Calculated properties

A surface Si atom (bonded to C and 2 Si, and to O of the adsorbate; 1.6 Å below the adsorbate-free surface's top heavy atom) beside reacted H2O2 (split into H2O (with no bond to the surface) and O (on Si)) on Si(111) surface with each topmost Si atom capped by one CH₃ (surface concentration Γ = 0.87 nm⁻²) was studied in r²SCAN on r²SCAN+rVV10 geometries (remark: other products may be lower), where its Si Bader charge (ground state) equals 1.52 e and its Bader charge of Si with the core hole (hole charge included) equals 0.47 e.

Nickel replacing hafnium in monoclinic HfO₂ [P2₁/c, #14] (energetically preferred configuration in each charge state) was studied in DD-r²SCAN (remark: not checked against measurements), where its relaxation volume in charge state -2 with the Fermi level at the valence band maximum equals 3.4 Å³ and its relaxation volume ΔV_rel of the -2 charge state, Fermi energy at the conduction band edge equals 0.9 Å³.

The band of the O-H stretch of OH bonded to Si (2 modes per cell) at the reacting site before the step Mo(CO)6 → Mo(CO)5* + CO on Q³ α-cristobalite SiO₂(101) surface (4.9 SiOH nm⁻²) (supercell cross-section 1.6 nm²) was studied in DFT (PBEsol), where its mean bond length ⟨r⟩ of the stretching bonds equals 0.979 Å.

An O atom (bonded to 1 Ga and 2 Zn; 2.88 Å from the defect) at interstitial H (charge +1; as a hydroxyl; nearest metals Ga at 2.4 Å, Zn at 2.5 Å, Zn at 2.5 Å, Zn at 2.6 Å and Zn at 2.8 Å) in amorphous Ga-Zn oxide (Ga:Zn = 1:2) was studied in DFT (r2SCAN) (remark: not checked against measurements; a learned potential made the glass; includes a lasting rearrangement of the glass; without the cell's charged background, about 0.2 eV higher per unit of positive charge; with the core hole its sign may differ), where its O 1s XPS binding energy shift (initial-state approximation) referenced to the mean of all O sites in the defect-free film equals -0.51 eV and its initial-state oxygen 1s core-electron binding energy minus that of the same atom without the defect equals 0.02 eV.

Bromine replacing oxygen in alpha-Al₂O₃ [R3̄c, #167] (overall spin moment 2 μB when the defect charge is +3, 1 μB when it is +2) was studied in DFT (r2SCAN) (remark: one charge is never the lowest (negative U); the spin is unsure; one charge would lose its carrier to a band; from an extrapolated curve; such barriers missed their lab check, and real ones can be far lower), where its Marcus barrier for hole capture in charge state +2 equals 0.25 eV.

C6* (chain) → 2 CCC* on Al-terminated RuAl(100) (chain-C6: a chain of bare carbon atoms) was studied in harmonic transition-state theory on optB88-vdW//rev-vdW-DF2 (remark: the same calculation in rev-vdW-DF2 missed its lab check on barriers), where its log10 of the forward rate constant in s⁻¹ at 200 °C equals -8.0, its log10 of the forward rate constant in s⁻¹ at 300 °C equals -4.6, its log10 of the forward rate constant in s⁻¹ at 400 °C equals -2.2 and its common logarithm of the rate constant of the back reaction in s⁻¹ per site, at 300 °C and unit coverages equals 6.8.

Within DFT (r2SCAN), oxygen vacancy in amorphous In–Ga–Zn–O (In:Ga:Zn = 1:1:4) (averaged across sites) (remark: a learned potential made the glass; not checked against measurements; the RPA puts such levels lower in energy; some of its traps are shallow in r2SCAN, and may ionise in a larger cell) is found to have a (0/+2) thermodynamic transition level below the conduction band edge of -0.23 eV, a +2/0 defect level depth below the conduction band edge (positive = below EC), after any hop to a lower-energy site in each charge state of -0.35 eV and an ε(+2/0) referenced downward from E_CBM, both charge states constrained to one site of -0.05 eV.

the dissociative (e,2e) reaction of gas-phase MgHCl leading to neutral MgH and the Cl⁺ ion was studied in B2GP-PLYP-D3(BJ)//ωB97X-D3(BJ) (remark: not checked against measurements), where its thermochemical threshold Eth(0 K) equals 17.71 eV.

The reaction Si-O + H2 → Si-H + H-O of one molecule with one Si-O bond in phosphosilicate glass with one P to eight Si (modelled as Si32P4O74) (at one 1.62 Å bond picked as typical, with the attacked Si bonded to 4 O, and the leaving O to 2 Si at an angle of 148° to the bond) was studied in PBE0-D3(BJ) on r²SCAN+rVV10 geometries (remark: the glass is a bond-switching model), where its calculated HOMO–LUMO gap at Γ of the initial molecule-free cell equals 7.79 eV, its calculated zone-centre energy gap of the cell before the neighbouring molecule reacts equals 7.84 eV, its calculated electronic gap of the cell at k = 0 in the transition state (TS) equals 7.49 eV and its calculated supercell band gap at Γ in the product state equals 7.82 eV.

polar orthorhombic Hf₀.₅Zr₀.₅O₂ (space group 29) with cation-site Sc at 6.25% and compensating O vacancies on 1.56% of the O sublattice (epitaxially strained to the (111) plane of the polar phase at +3% biaxial strain, in its own lowest-energy orientation, single Hf₁₅Zr₁₅Sc₂O₆₃ SQS) was studied in HSE06 on r²SCAN+rVV10 geometries (remark: not checked against measurements), where its energy relative to the polar orthorhombic Pca2_1 film equals 0.0 meV per formula unit.

Within DFT (r2SCAN), a Ga atom (bonded to 4 O; 3.62 Å from the defect) at an O vacancy holding one H (charge -1; as H on metal; the missing O was bonded to 2 In and 1 Ga; nearest metals Zn at 1.7 Å, In at 2.0 Å, In at 2.5 Å, Zn at 3.0 Å and Ga at 3.5 Å) in non-crystalline InGaZnO₄ formed by cooling at 270 kelvin per picosecond (remark: such values missed their lab check; a learned potential made the glass; it may ionize in a larger cell; metals trap two of the electrons, and in HSE06 such forms are almost never as stable as charge +1; the sign means little, as η is near 1) is found to have a ⁷¹Ga QCC (C_Q) of -17.4 MHz and a quadrupolar asymmetry of 0.94.

Within DFT (r2SCAN), an O atom (bonded to 4 In; 3.00 Å from the defect) at an O vacancy holding one H (charge +1; as H on metal; the missing O was bonded to 3 In and 1 Zn; nearest metals In at 1.9 Å, In at 2.5 Å, Zn at 2.6 Å, In at 2.7 Å and In at 3.3 Å) in amorphous phase of In-Ga-Zn-O with 2:1:1 cation stoichiometry (remark: not checked against measurements; a learned potential made the glass; includes a lasting rearrangement of the glass; without the cell's charged background, about 0.2 eV higher per unit of positive charge; with the core hole its sign may differ) is found to have an O 1s XPS binding energy shift (initial-state approximation) referenced to the mean of all O sites in the defect-free film of 0.76 eV and an initial-state oxygen 1s core-electron binding energy minus that of the same atom without the defect of 0.01 eV.